Computed values

When a Cd dopant on a Ge site in A15 V<sub>3</sub>Ge (1/8 substitution) is calculated with r2SCAN meta-GGA, the a is 4.760 Å, the doped-site bond distance d<sub>avg</sub>, averaged over the 12 nearest neighbours is 2.748 Å and the change in average atomic volume is 1.508 %.

We ran DFT-LDA on a Ba dopant on a Ca site in tetragonal RhNbCa (P4/nmm, No. 129) (1/8 substitution) and found that its D(E) averaged from about 0.4 eV below to about 0.4 eV above E<sub>F</sub> is 0.774 states/eV per atom.

We ran HSE06 hybrid DFT on a Ga dopant on an Au site in tetragonal AuGeAs<sub>2</sub> (I-42d, No. 122) (1/8 substitution) and found that its substitution energy is -1.3 eV.

We ran vdW-DF2 on rhombohedral SnCuAu<sub>4</sub>Mg<sub>2</sub> (10-10) (R-3m, No. 166) (5.3-Å-thick slab) and found that its workfunction is 4.8 eV.

When a neutral vacant As site (8-fold site) in tetragonal Ti<sub>2</sub>SiAs<sub>3</sub> (P-4m2, No. 115) (48-atom supercell, referenced to the pure elements) is calculated with r²SCAN+SOC (remark: doubtful: it includes the strain energy of another functional's geometry), the formation enthalpy is 1.5 eV.

When triclinic KCl<sub>3</sub> (001) (P-1, No. 2) (22.8-Å-thick slab) is calculated with r2SCAN meta-GGA, the surface energy per unit area is 0.1 J/m2.

We ran GW (G0W0 from r²SCAN) on monoclinic MnCaCsCl<sub>6</sub> (C2, No. 5) and found that its computed energy separation between the highest filled and lowest empty states is 3.310 eV.

We ran BLYP on a neutral vacant N site (3-fold site) in rhombohedral BSiPN<sub>4</sub> (R3, No. 146) (56 atoms/cell) and found that its total spin moment per cell is 1 Bohr magnetons and its maximum atom-resolved spin moment is 0.210 Bohr magnetons.

When orthorhombic CoRh<sub>2</sub>W (Ama2, No. 40) is calculated with HSE06 hybrid DFT, the computed bandgap energy is 0.0 eV.

We ran DFT (PBEsol) on a neutral Sc vacancy (site 4 of 4) in Sc5In3N8 (Fmm2) (32-atom cell) (remark: doubtful: the moment doesn't fit the electron count, so bands are partly filled on this k-mesh) and found that its total spin moment per cell is 1.488 Bohr magnetons and its maximum atom-resolved spin moment is 0.162 Bohr magnetons.

When MgMnF4 (C2/c) is calculated with r²SCAN+rVV10, the computed bandgap energy is 3.4 eV.

When tetragonal ZrCu<sub>4</sub>S<sub>4</sub> (001) (I-42m, No. 121) (10.7-Å-thick slab) is calculated with MS0, the ionization potential is 5.9 eV.